First-principles data

formula & space group & case & theory & remark & substitutional energy [eV] \\
\hline
TiPt$_3$Si$_4$ & #6 & As on the Si site (site 1 of 4), 1 of 16 replaced & DFT (r2SCAN) & - & 0.4 \\
Ga$_4$ScAlN$_6$ & #8 & P on the N site (site 2 of 6), 1 of 18 replaced & DFT (r2SCAN) & - & 3.8 \\
RbLi₂H₃ & P3̄m1 & substitutional zinc impurity at the lithium site, site fraction 1/8 & DFT (r2SCAN) & - & 2.1 \\
ScBiO$_3$ & #161 & Zr on the Sc site, 1 of 6 replaced & DFT-PBEsol & - & 1.3 \\
calcite-type ScBO$_3$ & #167 & Ge on the B site, 1 of 8 replaced & MACE-MPA-0 (machine-learned potential) & - & 3.7 \\
Ag$_3$Cu$_3$N$_2$ & #115 & Pb on the Ag site (site 2 of 2), 1 of 12 replaced & DFT (LDA) & doubtful: it includes the strain energy of another functional's geometry & 0.4 \\
Ge2SiN4 & R3m & Sb substituting for Ge (4-fold site), 1 in 8 & MS2 & doubtful: it includes the strain energy of another functional's geometry & 3.7 \\
tetragonal scheelite BiVO$_4$ & - & Mg on the Bi site, 1 of 4 replaced & DFT-PBEsol & - & -0.8 \\
spinel CdGa2O4 & Fd-3m & Pb substituting for Ga, 1 in 8 & DFT (LDA) & doubtful: it includes the strain energy of another functional's geometry & 3.4 \\
ordered Ga$_{0.5}$Al$_{1.5}$O$_3$ & #146 & Zn on the Al site (site 1 of 3), 1 of 12 replaced & DFT (r2SCAN) & doubtful: it includes the strain energy of another functional's geometry & 6.5 \\
ordered GeTe$_{0.5}$Se$_{0.5}$ & #160 & Bi on the Te site (site 2 of 2), 1 of 8 replaced & RPBE & doubtful: it includes the strain energy of another functional's geometry & 1.2 \\
GaAlSbBi & #160 & Se on the Sb site, 1 of 7 replaced & rev-vdW-DF2 & doubtful: it includes the strain energy of another functional's geometry & -0.5 \\